Formula  Space group  Method  Result
orthorhombic KTlTe$_{3}$  No. 44  DFT (r2SCAN)  density ρ 5.76 g/cm^3; decomposition energy ΔE$_{d}$ (compound minus competing phases) 7 meV atom⁻¹; cohesive energy of the solid 2.49 eV atom⁻¹
tetragonal TlY$_{2}$Te$_{6}$  No. 139  vdW-DF-cx  density ρ 6.86 g/cm^3; decomposition energy ΔE$_{d}$ (compound minus competing phases) 30 meV atom⁻¹; DOS at the Fermi level 0.18 per eV per atom